Crystal, Space group, Method, Cell volume per atom [Å^3/atom]
ZrNbO3N, P21, HSE06, 11.2
CdGeS2, R-3m, HSE06+D3, 19.3